Computed values

## K$_2$O(110)/BaS(100) junction
r2SCAN+rVV10 with HSE06 band edges results
E$_v$(K$_2$O) - E$_v$(BaS): -0.0175 eV
E$_c$(K$_2$O) - E$_c$(BaS): 0.132 eV

## Li$_2$S(111)/MnPS$_3$(001) junction
r2SCAN+rVV10 with HSE06 band edges results
E$_v$(Li$_2$S) - E$_v$(MnPS$_3$): 1.58 eV
E$_c$(Li$_2$S) - E$_c$(MnPS$_3$): 2.92 eV

## AlSb(110)/Ta$_2$O$_5$(100) junction
r2SCAN+rVV10 with HSE06 band edges results
E$_v$(AlSb) - E$_v$(Ta$_2$O$_5$): 4.07 eV
E$_c$(AlSb) - E$_c$(Ta$_2$O$_5$): 0.934 eV

## NaF(100)/monoclinic HfZrO$_4$(001) [ferroelectric hafnia (100)] junction
r2SCAN+rVV10 with HSE06 band edges results
E$_v$(NaF) - E$_v$(HfZrO$_4$): -2.44 eV
E$_c$(NaF) - E$_c$(HfZrO$_4$): 0.678 eV

## CaF$_2$(111)/Sr$_3$V$_2$O$_8$(0001) junction, coincidence cell 2
r2SCAN+rVV10 with HSE06 band edges results
E$_v$(CaF$_2$) - E$_v$(Sr$_3$V$_2$O$_8$): -2.95 eV
E$_c$(CaF$_2$) - E$_c$(Sr$_3$V$_2$O$_8$): 1.31 eV

## Mg$_2$Ge(111)/K$_3$P(10-10) junction
r2SCAN+rVV10 with HSE06 band edges results
E$_v$(Mg$_2$Ge) - E$_v$(K$_3$P): 0.497 eV
E$_c$(Mg$_2$Ge) - E$_c$(K$_3$P): 0.0454 eV

## CdCl$_2$(0001)/InSe(0001) (P-6m2) junction
r2SCAN+rVV10 with HSE06 band edges results
E$_v$(CdCl$_2$) - E$_v$(InSe): -3.07 eV
E$_c$(CdCl$_2$) - E$_c$(InSe): 0.691 eV

## c-BN(100)/PrOI(001) junction
r2SCAN+rVV10 with HSE06 band edges results
remark: 4f levels left out
E$_v$(BN) - E$_v$(PrOI): 0.423 eV
E$_c$(BN) - E$_c$(PrOI): 1.89 eV

## MgBr$_2$(0001)/PbBr$_2$(001) junction
r2SCAN+rVV10 with HSE06 band edges results
E$_v$(MgBr$_2$) - E$_v$(PbBr$_2$): -1.01 eV
E$_c$(MgBr$_2$) - E$_c$(PbBr$_2$): 0.942 eV

## MgCl$_2$(0001)/CaBr$_2$(110) junction
r2SCAN+rVV10 with HSE06 band edges results
E$_v$(MgCl$_2$) - E$_v$(CaBr$_2$): -0.800 eV
E$_c$(MgCl$_2$) - E$_c$(CaBr$_2$): 0.316 eV

## LiI(111)/InGaZnO$_4$(11-20) junction
r2SCAN+rVV10 with HSE06 band edges results
E$_v$(LiI) - E$_v$(InGaZnO$_4$): 0.619 eV
E$_c$(LiI) - E$_c$(InGaZnO$_4$): 2.60 eV

## Fm-3m CaS(100) on Immm CsS(101)
r2SCAN+rVV10 with HSE06 band edges results
E$_v$(CaS) - E$_v$(CsS): -0.291 eV
E$_c$(CaS) - E$_c$(CsS): 0.401 eV

## SiO$_2$(101) (P4$_1$2$_1$2)/SnS$_2$(0001) junction
r2SCAN+rVV10 with HSE06 band edges results
E$_v$(SiO$_2$) - E$_v$(SnS$_2$): -2.22 eV
E$_c$(SiO$_2$) - E$_c$(SnS$_2$): 3.05 eV

## F-43m ZnTe(110) on P63mc CdS(11-20), fit 2
r2SCAN+rVV10 with HSE06 band edges results
E$_v$(ZnTe) - E$_v$(CdS): 1.17 eV
E$_c$(ZnTe) - E$_c$(CdS): 1.02 eV

## Pm-3m Mg3NF3(100) on Fm-3m PbS(100)
r2SCAN+rVV10 with HSE06 band edges results
E$_v$(Mg$_3$NF$_3$) - E$_v$(PbS): -1.01 eV
E$_c$(Mg$_3$NF$_3$) - E$_c$(PbS): 4.03 eV

## NaBr(100)/tetragonal BaTiO$_3$(100) junction
r2SCAN+rVV10 with HSE06 band edges results
E$_v$(NaBr) - E$_v$(BaTiO$_3$): 1.02 eV
E$_c$(NaBr) - E$_c$(BaTiO$_3$): 3.08 eV

## orthorhombic SrZrO$_3$(001)/GaAs(110) junction
r2SCAN+rVV10 with HSE06 band edges results
E$_v$(SrZrO$_3$) - E$_v$(GaAs): -3.56 eV
E$_c$(SrZrO$_3$) - E$_c$(GaAs): 0.433 eV

## In$_2$O$_3$(100)/SrSb$_2$O$_6$(10-12) junction
r2SCAN+rVV10 with HSE06 band edges results
E$_v$(In$_2$O$_3$) - E$_v$(SrSb$_2$O$_6$): 0.614 eV
E$_c$(In$_2$O$_3$) - E$_c$(SrSb$_2$O$_6$): -1.64 eV

## monoclinic BiVO$_4$(110)/Nb$_2$O$_5$(001) junction
r2SCAN+rVV10 with HSE06 band edges results
E$_v$(BiVO$_4$) - E$_v$(Nb$_2$O$_5$): 1.11 eV
E$_c$(BiVO$_4$) - E$_c$(Nb$_2$O$_5$): 0.139 eV

## c-BN(110)/AlGaN$_2$(100) [wurtzite (11-20)] junction
r2SCAN+rVV10 with HSE06 band edges results
E$_v$(BN) - E$_v$(AlGaN$_2$): -0.285 eV
E$_c$(BN) - E$_c$(AlGaN$_2$): 1.12 eV

## KYS$_2$(0001)/KHoS$_2$(0001) junction, coincidence cell 2
r2SCAN+rVV10 with HSE06 band edges results
remark: 4f levels left out
E$_v$(KYS$_2$) - E$_v$(KHoS$_2$): -0.0736 eV
E$_c$(KYS$_2$) - E$_c$(KHoS$_2$): -0.00185 eV

## MgTiO$_3$(01-12)/hexagonal GaN(11-20) junction
r2SCAN+rVV10 with HSE06 band edges results
E$_v$(MgTiO$_3$) - E$_v$(GaN): -1.84 eV
E$_c$(MgTiO$_3$) - E$_c$(GaN): 0.230 eV

## Pmc21 AlGaN2(100) [wurtzite (11-20)] on F-43m ZnSe(110)
r2SCAN+rVV10 with HSE06 band edges results
E$_v$(AlGaN$_2$) - E$_v$(ZnSe): -0.848 eV
E$_c$(AlGaN$_2$) - E$_c$(ZnSe): 1.20 eV

## monoclinic BiVO$_4$(010)/rhombohedral Ga$_2$O$_3$(01-12) junction
r2SCAN+rVV10 with HSE06 band edges results
E$_v$(BiVO$_4$) - E$_v$(Ga$_2$O$_3$): 0.738 eV
E$_c$(BiVO$_4$) - E$_c$(Ga$_2$O$_3$): -0.758 eV